Calculated properties

Within r²SCAN, an O atom (neighbours Ga at 1.81 Å (which has 5 O), Ga at 1.83 Å (5 O), Zn at 1.99 Å (4 O); 3.27 Å from the defect) at an O vacancy holding one H (charge -1; as H on metal; the missing O was bonded to 2 Ga and 2 Zn; nearest metals Zn at 1.6 Å, Ga at 1.8 Å, Ga at 2.1 Å, Zn at 2.2 Å and Ga at 3.2 Å) in amorphous Ga-Zn mixed oxide with a molar Ga-to-Zn ratio of 5:1 (remark: such values missed their lab check; a learned potential made the glass; metals trap two of the electrons) is found to have a ¹⁷O NMR quadrupolar coupling parameter C_Q of 4.67 MHz and a quadrupole asymmetry parameter η of 0.52.